{"compound": "As4La5O6Ru4", "space_group": "I4/mmm, tetragonal", "method": "r2SCAN", "shear modulus μ [GPa]": 40, "Young's modulus of elasticity [GPa]": 103}
{"compound": "Al2Na2Zn15", "space_group": "R-3m, rhombohedral", "method": "PBEsol", "shear modulus μ [GPa]": 35, "Young's modulus of elasticity [GPa]": 89}
{"compound": "O21Sr9W4", "space_group": "R-3c, rhombohedral", "method": "r2SCAN", "shear modulus μ [GPa]": 42, "Young's modulus of elasticity [GPa]": 108}
{"compound": "AlB2Hf2Ir5", "space_group": "P4/mbm, tetragonal", "method": "PBEsol", "shear modulus μ [GPa]": 133, "Young's modulus of elasticity [GPa]": 342}
{"compound": "Nb3AlC2", "space_group": "P63/mmc", "method": "r2SCAN", "shear modulus μ [GPa]": 149, "Young's modulus of elasticity [GPa]": 362}
{"compound": "MgTiB4", "space_group": "Pmmm", "method": "r2SCAN", "shear modulus μ [GPa]": 196, "Young's modulus of elasticity [GPa]": 444}
{"compound": "B5Sc2Ti", "space_group": "Cmcm, orthorhombic", "method": "r2SCAN", "shear modulus μ [GPa]": 203, "Young's modulus of elasticity [GPa]": 456}
{"compound": "K2CoV2O7", "space_group": "P-421m", "method": "r2SCAN+U", "shear modulus μ [GPa]": 19, "Young's modulus of elasticity [GPa]": 49}
{"compound": "BiInS2", "space_group": "R-3m, rhombohedral", "method": "r2SCAN", "shear modulus μ [GPa]": 22, "Young's modulus of elasticity [GPa]": 55}
{"compound": "PtGe2S", "space_group": "P21/c", "method": "r2SCAN", "shear modulus μ [GPa]": 50, "Young's modulus of elasticity [GPa]": 129}
{"compound": "CsCuO", "space_group": "Cmcm, orthorhombic", "method": "r2SCAN+U", "shear modulus μ [GPa]": 7.5, "Young's modulus of elasticity [GPa]": 20.3}
{"compound": "B3FeMnNi2", "space_group": "Pnma, orthorhombic", "method": "r2SCAN", "shear modulus μ [GPa]": 133, "Young's modulus of elasticity [GPa]": 335}
{"compound": "Hf3TiNbN5", "space_group": "Cm", "method": "PBEsol", "shear modulus μ [GPa]": 171, "Young's modulus of elasticity [GPa]": 429}
{"compound": "Al4Ga2MgN8Si", "space_group": "Pm, monoclinic", "method": "r2SCAN+rVV10", "shear modulus μ [GPa]": 119, "Young's modulus of elasticity [GPa]": 299}
{"compound": "spinel zinc cobaltite", "method": "r2SCAN+U+rVV10", "shear modulus μ [GPa]": 93, "Young's modulus of elasticity [GPa]": 246}
{"compound": "CdCs2GeSe4", "space_group": "C2/c, monoclinic", "method": "r2SCAN+rVV10", "shear modulus μ [GPa]": 9, "Young's modulus of elasticity [GPa]": 23}
{"compound": "As2BeGe2Si3", "space_group": "P-4m2, tetragonal", "method": "r2SCAN", "shear modulus μ [GPa]": 63, "Young's modulus of elasticity [GPa]": 151}
{"compound": "Ba2La2Nd2Mg3HfTa2O18", "space_group": "P-1", "method": "r2SCAN", "shear modulus μ [GPa]": 80, "Young's modulus of elasticity [GPa]": 202}
{"compound": "Hf2Ir", "space_group": "Fd-3m, cubic", "method": "r2SCAN", "shear modulus μ [GPa]": 52, "Young's modulus of elasticity [GPa]": 141}
{"compound": "AlLaO", "space_group": "P4/nmm, tetragonal", "method": "r2SCAN", "shear modulus μ [GPa]": 16, "Young's modulus of elasticity [GPa]": 43}
{"compound": "Nb3W", "space_group": "Fm-3m", "method": "PBEsol", "shear modulus μ [GPa]": 45, "Young's modulus of elasticity [GPa]": 127}
{"compound": "H4Mg3O", "space_group": "Cmcm, orthorhombic", "method": "r2SCAN+rVV10", "shear modulus μ [GPa]": 34, "Young's modulus of elasticity [GPa]": 86}
{"compound": "monoclinic lanthanum tantalate", "method": "r2SCAN", "shear modulus μ [GPa]": 60, "Young's modulus of elasticity [GPa]": 157}
{"compound": "SeTe2", "space_group": "P2_12_12, orthorhombic", "method": "r2SCAN", "shear modulus μ [GPa]": 6, "Young's modulus of elasticity [GPa]": 15}